Compound, Space group, Case, Functional, Result, observed
Ca3Mn2O7, Cmc21, +3% uniaxial strain along [001], r2SCAN, largest local magnetic moment (spin contribution) 2.781 μB; total energy per atom referenced to zero strain 5.332 meV per atom; axial stress under uniaxial loading (tensile positive) 5.279 GPa, -
SnSbF, P6̄m2, 4 GPa, PBE+D3(BJ), volume strain εV -5.090 %, -
diamond cubic elemental silicon, -, -, B3LYP, calculated smallest valence-to-conduction band gap at the same k-point 3.910 eV, "smallest direct gap = 3.45 eV (diamond, single crystal, onset of direct transitions)"
LaBa2NbO6, Amm2, on the lattice of LaPb2NbO6, PBE, calculated bandgap energy 2.96 eV, -